We ran GGA-PBEsol on V4Ni (space group C2/m) (-3% biaxial strain in the (001) plane) (remark: without LO-TO splitting) and found that its highest Γ-point phonon frequency is 293 1/cm. When LiInSe2 (space group R-3m) is calculated with r2SCAN+rVV10, the average volume per atom is 21.4 A^3/atom. We ran GGA-PBEsol on ordered BaGa0.5Al0.5 (space group #160) (+4.5% biaxial strain in the (0001) plane) (remark: doubtful) and found that its mean Fermi velocity ⟨v_F⟩ is 2.355 10⁵ m/s. When InLa3O (space group #123) is calculated with SCAN+rVV10, the E_f is -1.52 eV per atom.